Simulation summary

With GW (G0W0 from r²SCAN), we obtain for a (001)-oriented SiSn surface (P4322) (hydrogen-terminated film, 8.9 Å thick) a computed band gap Eg of 2.25 eV. Calculations on MgZr2Pt (P4mm) with r²SCAN-L yield a computed band gap Eg of 0.00 eV. With HSEsol, we obtain for PtNi8 (I4/mmm) a computed band gap Eg of 0.00 eV. Calculations on a (010)-oriented In5P2Sb3 surface (Immm) (t_film = 8.7 Å) with DFT-HSE06 yield a computed band gap Eg of 0.00 eV. Calculations on MoCl3Br (Immm) with DFT-HSE06 yield a computed band gap Eg of 0.97 eV. Calculations on a (001)-oriented RuP3 surface (P-1) (t_film = 3.6 Å) with PBEsol+DMFT yield a computed band gap Eg of 0.00 eV. With DFT-r2SCAN, we obtain for a (110)-oriented Hf3FeRh2 surface (P4/mmm) (t_film = 8.8 Å) a computed band gap Eg of 0.00 eV. With HISS, we obtain for Rb3BAs2 (C2/c) a computed band gap Eg of 2.18 eV. Calculations on a (100)-oriented Mn2AlSi surface (I4/mmm) (t_film = 5.6 Å) with DFT-HSE06 yield a computed band gap Eg of 0.00 eV. Calculations on a (001)-oriented ScPdGa surface (Pnma) (t_film = 7.5 Å) with DFT-HSE06 yield a computed band gap Eg of 0.00 eV. With DFT-HSE06, we obtain for CdBe2SeS2 (Cc) a computed band gap Eg of 3.57 eV. Calculations on Hf2CoGe2 (P4/mbm) with DFT-HSE06 yield a computed band gap Eg of 0.00 eV. Calculations on Mg2PbSiP4 (I-4) with GW (G0W0 from HSE06) yield a computed band gap Eg of 1.87 eV. Calculations on a (100)-oriented AuSnSb2 surface (Cmmm) (t_film = 11.8 Å) with DFT-HSE06 yield a computed band gap Eg of 0.00 eV. Calculations on a (100)-oriented FrCuO surface (Cmcm) (t_film = 6.1 Å) with HISS+SOC yield a computed band gap Eg of 1.94 eV. Calculations on Cu3AsTe4 (Pmn21) with HISS yield a computed band gap Eg of 0.00 eV. Calculations on a film with its surfaces parallel to the (001) planes of Mg2Pd2Ga3 (film thickness ~12 Å, plane indexed on the ordered lattice, In replacing the outermost Ga atoms) with HSE12s yield a computed band gap Eg of 0.00 eV. With optB88-vdW, we obtain for a (010)-oriented LiSnBr3 surface (P21/m) (t_film = 4.3 Å) a computed band gap Eg of 3.29 eV. Calculations on SrLaAgSe3 (P21/m) with DFT-r2SCAN yield a computed band gap Eg of 1.55 eV. Calculations on Cd3SnSe4 (I-42m) with DFT-HSE06 yield a computed band gap Eg of 1.59 eV. With DFT-r2SCAN, we obtain for Nb3TeI7 (P3m1) a computed band gap Eg of 0.64 eV. Calculations on a (100)-oriented Nb8Mn surface (I4/mmm) (t_film = 14.5 Å) with DFT-HSE06 yield a computed band gap Eg of 0.00 eV. With r²SCAN+rVV10, we obtain for the (100) surface of TaNb3C2 (Pmn21) (6.1 Å film) a computed band gap Eg of 0.00 eV. Calculations on a (11-20)-oriented Sc2TeSe surface (P-6m2) (t_film = 5.8 Å) with DFT-HSE06 yield a computed band gap Eg of 0.00 eV.